Computed values

Crystal; Symmetry; Case; Theory; Surface energy [J/m2]
La4AuAg2Ga; R-3m; (10-10) surface plane, 4.6 Å thick; PET-OMAD-S (machine-learned potential); 0.9